Computed values

crystal & case & method & remark & result \\
\hline
gas-phase reaction Si(nPr)(NMe2)3 → Si(NMe2)3 + nPr & - & ωB97M-V//PBE0-D3(BJ) & - & bond dissociation enthalpy at 298 K 381.8 kJ/mol; Gibbs energy of reaction at 298 K and 1 bar 317 kJ/mol; Gibbs energy of reaction at 500 K and 1 bar 272 kJ/mol; Gibbs energy of reaction at 700 K and 1 bar 228 kJ/mol \\
gas-phase reaction SiCl4(C2H4) → SiCl4 + C2H4 & - & r2SCAN-D4//PBE0-D3(BJ) & not checked against measurements; a ligand is only loosely held & bond dissociation enthalpy at 298 K 3.8 kJ/mol \\
gas-phase reaction GaCpMe2 → GaCpMe + Me & - & r2SCAN-D4//PBE0-D3(BJ) & not checked against measurements & bond dissociation enthalpy at 298 K 285.5 kJ/mol \\
gas-phase reaction Ga(acac)3 → Ga(acac)2 + acac & acac: acetylacetonato & PBE0-D3(BJ) & not checked against measurements & bond dissociation enthalpy at 298 K 376.7 kJ/mol; reaction entropy at 298 K and 1 bar 209 J/(mol K) \\
the gas-phase reaction AlF3(NH2Me) → AlF3 + MeNH2 & - & ωB97M-V//PBE0-D3(BJ) & this method missed its lab check & bond dissociation enthalpy at 298 K 179.3 kJ/mol; Gibbs energy of reaction at 298 K and 1 bar 135 kJ/mol; Gibbs energy of reaction at 500 K and 1 bar 103 kJ/mol; Gibbs energy of reaction at 700 K and 1 bar 73 kJ/mol \\
the gas-phase reaction ZnMe → Zn + Me & - & r2SCAN-D4//PBE0-D3(BJ) & - & bond dissociation enthalpy at 298 K 74.1 kJ/mol \\
the gas-phase reaction AlMe → Al + Me & - & PBE0-D3(BJ) & not checked against measurements & bond dissociation enthalpy at 298 K 290.9 kJ/mol; reaction entropy at 298 K and 1 bar 119 J/(mol K) \\
gas-phase reaction BHCl2 → BCl2 + H & - & ωB97M(2)//PBE0-D3(BJ) & not checked against measurements & bond dissociation enthalpy at 298 K 440.5 kJ/mol \\
the gas-phase reaction GeF4(thf) → GeF4 + THF & thf: tetrahydrofuran & CCSD(T)//PBE0-D3(BJ) & not checked against measurements & bond dissociation enthalpy at 298 K 55.1 kJ/mol \\
gas-phase reaction Rh(CO)4 → Rh(CO)3 + CO & - & PBE0-D3(BJ) & not checked against measurements & bond dissociation enthalpy at 298 K 103.8 kJ/mol; reaction entropy at 298 K and 1 bar 161 J/(mol K) \\
gas-phase reaction Zr(NHtBu)(NMe2)3 → Zr(NMe2)3 + NHtBu & - & CCSD(T)//PBE0-D3(BJ) & not checked against measurements & bond dissociation enthalpy at 298 K 401.1 kJ/mol \\
gas-phase reaction AlMe2(OH) → AlMe(OH) + Me & - & PBE0-D3(BJ) & not checked against measurements & bond dissociation enthalpy at 298 K 330.7 kJ/mol; reaction entropy at 298 K and 1 bar 147 J/(mol K) \\
gas-phase reaction BMe2(NHMe) → BMe2 + NHMe & - & PBE0-D3(BJ) & not checked against measurements & bond dissociation enthalpy at 298 K 527.8 kJ/mol; reaction entropy at 298 K and 1 bar 189 J/(mol K) \\
gas-phase reaction PF4 → PF3 + F & - & CCSD(T)//PBE0-D3(BJ) & - & bond dissociation enthalpy at 298 K 225.8 kJ/mol \\
gas-phase reaction Cu(nacnac)(vtms) → Cu(nacnac) + SiMe3(vinyl) & nacnac: N,N'-dimethyl-2,4-pentanediiminato, vtms: vinyltrimethylsilane & r2SCAN-D4//PBE0-D3(BJ) & this method missed its lab check & bond dissociation enthalpy at 298 K 171.9 kJ/mol \\
gas-phase reaction SiCl2(NH2)2 → SiCl2(NH2) + NH2 & - & CCSD(T)//PBE0-D3(BJ) & not checked against measurements & bond dissociation enthalpy at 298 K 466.3 kJ/mol \\
gas-phase reaction La(dmp)3 → La(dmp)2 + dmp & dmp: 3-dimethylaminopropyl & r2SCAN-D4//PBE0-D3(BJ) & not checked against measurements; the functionals disagree widely & bond dissociation enthalpy at 298 K 286.2 kJ/mol \\
the gas-phase reaction Ti(NMe2)3(acac) → Ti(NMe2)3 + acac & acac: acetylacetonato & CCSD(T)//PBE0-D3(BJ) & not checked against measurements & bond dissociation enthalpy at 298 K 451.1 kJ/mol \\
gas-phase reaction MoF5(NMe2) → MoF5 + NMe2 & - & CCSD(T)//PBE0-D3(BJ) & not checked against measurements & bond dissociation enthalpy at 298 K 220.9 kJ/mol \\
gas-phase reaction Zr(CF3)(NMe2)3 → Zr(CF3)(NMe2)2 + NMe2 & - & r2SCAN-D4//PBE0-D3(BJ) & not checked against measurements; a species has a lower, rearranged form & bond dissociation enthalpy at 298 K 354.9 kJ/mol \\
gas-phase reaction Zr(NCO)(OMe)3 → Zr(OMe)3 + NCO & - & PBE0-D3(BJ) & not checked against measurements & bond dissociation enthalpy at 298 K 499.8 kJ/mol; reaction entropy at 298 K and 1 bar 179 J/(mol K) \\
gas-phase reaction Ru(dmp)2 → Ru(dmp) + dmp & dmp: 3-dimethylaminopropyl & r2SCAN-D4//PBE0-D3(BJ) & not checked against measurements; a ground state's spin is unsure & bond dissociation enthalpy at 298 K 375.0 kJ/mol \\
gas-phase reaction ReCp(CO)2(PEt3) → ReCp(CO)2 + PEt3 & - & r2SCAN-D4//PBE0-D3(BJ) & not checked against measurements & bond dissociation enthalpy at 298 K 304.0 kJ/mol \\
gas-phase reaction Zr(NMe2)3(OiPr) → Zr(NMe2)3 + OiPr & - & ωB97M-V//PBE0-D3(BJ) & not checked against measurements & bond dissociation enthalpy at 298 K 492.2 kJ/mol; Gibbs energy of reaction at 298 K and 1 bar 442 kJ/mol; Gibbs energy of reaction at 500 K and 1 bar 404 kJ/mol; Gibbs energy of reaction at 700 K and 1 bar 366 kJ/mol \\